Computed values

Q: What does DFT (PBEsol) give for a La dopant on a Sr site (LaSr) in Ba2SrB2O6 (R-3m) (1 in every 4 substituted)?
A: The theoretical widest gap near the Fermi level is 3.377 eV and the theoretical gap between filled and empty levels is 0.000 eV.